Calculations on Ba$_3$Ga$_4$Si$_4$Sr in No. 187 (uniaxial [0001] strain of -2.25%) with MS-PBEl yield a mean atomic volume of 26 Å^3/atom. With vdW-DF-cx, we obtain for NbNi$_2$ in No. 71 ((001)-plane biaxial strain: +1.2%) a DOS near E$_F$ (about ±0.2 eV) of 0.728 states/eV per atom, a ⟨v$_F$⟩ of 3.895 10⁵ m/s, a strain energy E$_s$ of 4.517 meV atom⁻¹ and an average in-plane stress (tensile positive) of 4.608 GPa. With r²SCAN, we obtain for Ir$_2$MnTa in No. 119 (remark: not the ground state) a calculated energy band gap of 0.0 eV. With PET-OMat-S (machine-learned potential), we obtain for Cu2CdSiSe4 in Pmn21 (+1% uniaxial strain along [100]) a strain energy E$_s$ of 0.443 meV atom⁻¹ and a uniaxial tensile stress (negative in compression) of 0.632 GPa. Calculations on ordered Cd$_{0.8}$Zn$_{0.2}$S in No. 119 with HSE yield a mean atomic volume of 24 Å^3/atom. With r²SCAN, we obtain for Ag2GaAl2 in P-3m1 (on the lattice of Pd2GaAl2) a nearest-neighbor distance averaged over all atoms of 2.492 angstrom and a ⟨d⟩ from the Ag site to its 11 NNs of 2.715 angstrom. Calculations on As$_2$CsNa$_3$Rb$_2$ in No. 166 with HSE yield a calculated density of 2.817 g/cm³, a nearest-neighbor distance averaged over all atoms of 3.150 angstrom, a lattice parameter along the a axis of 6.555 angstrom, a c of 24.84 angstrom, an average distance d$_{avg}$ from Cs to the 13 nearest atoms of 4.200 angstrom and an average distance d$_{avg}$ from Rb to the 13 nearest atoms of 4.042 angstrom. With r²SCAN, we obtain for ordered CdSe$_{0.2}$Te$_{0.8}$ in No. 119 an average electron effective mass of 0.09 mₑ. With GAM, we obtain for MgSc2GeO6 in P-3m1 (+0.8% biaxial strain in the (0001) plane) a mean atomic volume of 13 Å^3/atom. With GFN1-xTB (tight binding), we obtain for Pb$_3$Se$_3$TeZn in No. 160 (lattice fixed to that of Pb$_3$CdSe$_3$Te) a softest optical mode frequency at q = 0 (negative if unstable) of -32.40 cm^-1. With r²SCAN, we obtain for PbHg2ZnTe4 in P-4m2 an average electron effective mass of 0.16 mₑ. With GGA-PBEsol, we obtain for BeMg$_4$Se$_3$Te$_2$ in No. 44 a formation energy from the elements of -0.9 eV/atom. Calculations on AgCa$_3$Sr in No. 221 with GGA-PBEsol yield a formation energy from the elements of -0.1 eV/atom. Calculations on Co$_5$Pd in No. 164 with MEAM (force field) yield a softest optical mode frequency at q = 0 (negative if unstable) of 74.37 cm^-1. Calculations on AgInSe$_3$SnTe in No. 1 with GGA-PBEsol yield a formation energy from the elements of -0.3 eV/atom. With HSE, we obtain for AgCd2AlTe4 in I-42m (at 1.5 GPa) (remark: doubtful: two programs disagree under PBEsol) a c of 12.46 angstrom. With GGA-PBEsol, we obtain for Ir3Ru in Imm2 a mean atomic volume of 14 Å^3/atom. Calculations on ordered Cd$_{0.25}$Hg$_{0.75}$O in No. 6 ((010)-plane biaxial strain: -1%) with LDA yield a mean atomic volume of 15 Å^3/atom. With PET-OMAD-S (machine-learned potential), we obtain for AuGaS$_2$ in No. 166 a G$_H$ of 19.06 GPa, an E$_{Hill}$ of 52.78 GPa, a C11 of 91.55 GPa, a C12 of 39.48 GPa, a C13 of 52.09 GPa and a C33 of 319.6 GPa. With GAM, we obtain for Cs$_2$Mg$_4$SSe$_3$ in No. 38 a DOS near E$_F$ (about ±0.2 eV) of 0.184 states/eV per atom. With r²SCAN+rVV10, we obtain for CdI2-type SiS2 in P-3m1 (+2.25% uniaxial strain along [11-20], other dimensions held) a strain energy E$_s$ of 5.684 meV atom⁻¹ and a uniaxial tensile stress (negative in compression) of 4.374 GPa. With CHGNet 0.3.0 (machine-learned potential), we obtain for WC-type TeZr (uniaxial [11$\bar{2}$0] strain of -0.75%) (remark: doubtful: it relaxed to a cell whose proportions differ from the given one's by over 8%) a strain energy E$_s$ of 0.325 meV atom⁻¹ and a uniaxial tensile stress (negative in compression) of -0.540 GPa. Calculations on CoGaHfMg in No. 216 with HSE (remark: doubtful: a missing or small moment may come from starting with too little spin, or none; without LO-TO splitting) yield a highest phonon wavenumber at q = 0 (without LO–TO splitting) of 291 cm^-1. With PBEsol+DMFT, we obtain for Hf$_2$S$_2$Se$_4$Ti in No. 156 ((0001)-plane biaxial strain: -1.5%) a largest persistent d-electron local moment in the paramagnet of 0.059 μ_B, a largest instantaneous d-shell moment m$_{inst}$ of 1.458 μ_B and a quasiparticle mass enhancement of 1.083.